Simulation summary

Q: What does SevenNet-l3i5 (machine-learned potential) give for PtFeTi2 (P4/mmm, #123) (remark: doubtful: it relaxed to a cell whose proportions differ from the given one's by over 8%)?
A: The minimum optical phonon frequency ω_min at the Γ point (imaginary modes negative) is 101.0 cm⁻¹.

Q: What does PBEsol give for MgZn3Se4 (P3m1)?
A: The direction-averaged hole mass mh (harmonic mean) is 0.295 m_0, the VRH shear modulus G is 23.42 GPa, the Young's modulus (Voigt–Reuss–Hill average) is 62.17 GPa, the elastic tensor component C11 is 94.62 GPa and the elastic tensor component C12 is 46.28 GPa.

Q: What does GW (G0W0 from r2SCAN) give for AuCu3S2 (R32, #155) (+1.5% uniaxial deformation along [0001]) (remark: doubtful: the step to a band edge, which was taken from another method's bands, may not hold here)?
A: The theoretical band gap is 1.47 eV.

Task: estimate the PBEsol+D3(BJ) result for stibnite antimony trisulfide (Pnma, #62) (biaxially strained by +1.5% in the (100) plane).
Answer: theoretical band gap 1.21 eV
As measured, unstrained Sb2S3 (antimonite, Pnma) has a band gap of 1.7 eV.

Task: estimate the LDA result for NiMn2O8 (P-3, #147) (UUD spin structure) (remark: doubtful: the cell may not be fully relaxed).
Answer: largest local magnetic moment (spin contribution) 1.006 μ_B

Q: What does HSE06+D3(BJ) give for diphosphorus triselenide (P-3m1, #164)?
A: The theoretical band gap is 0.38 eV.

Q: What does rVV10 give for C24H15F6O8PTe8 (P-1)?
A: The theoretical band gap is 0.00 eV.

Q: What does rev-vdW-DF2 give for Cu2TeBr6 (R-3)?
A: The enthalpy of formation is -0.54 eV/atom.

Q: What does AM05 give for Pd6Pt2Fe (C2/m, #12)?
A: The average DOS within approximately ±0.2 eV of the Fermi level is 1.112 states/eV per atom, the spin polarization near the Fermi level is -9.02 % and the largest local magnetic moment (spin contribution) is 3.261 μ_B.

Task: estimate the r2SCAN+D4 result for Cu5Ag2 (R-3m, #166).
Answer: enthalpy of formation 0.11 eV/atom

Q: What does SevenNet-l3i5 (machine-learned potential) give for GeSc2HfO6 (P-6m2)?
A: The minimum optical phonon frequency ω_min at the Γ point (imaginary modes negative) is -137.3 cm⁻¹.

Task: estimate the HSE06 result for InPtNiRu (F-43m, #216) (remark: doubtful: it includes the strain energy of another functional's geometry).
Answer: enthalpy of formation -0.05 eV/atom

Q: What does PBEsol give for Cd2Ag3CuGe2S2Te6 (P1, #1) (remark: doubtful: the gap is so narrow that the bands may be crossed or inverted)?
A: The theoretical band gap is 0.06 eV.

Q: What does r2SCAN give for SiSn (P4122, #91) (strained +1.8% in shear between [100] and [001])?
A: The avg. NN distance rNN is 2.518 Å, the shortest Sn–neighbor distance in the first coordination shell is 2.602 Å and the longest Sn–X distance (X = first-shell neighbor) is 2.757 Å.

Task: estimate the r2SCAN+D3(BJ)-ATM result for C16F8I2 (P21/c, #14).
Answer: direction-averaged hole mass mh (harmonic mean) 5.942 m_0

Q: What does HSE06 give for rhombohedral LaAlO3 (R-3c) (+1% biaxial strain in the (10-10) plane)?
A: The theoretical lowest direct band-gap energy E_dir is 5.355 eV, the strain energy per atom is 1.566 meV per atom and the average in-plane stress (tensile positive) is 3.147 GPa.
Measurements on unstrained LaAlO3 (perovskite, R-3c) find a band gap of 5.6 eV.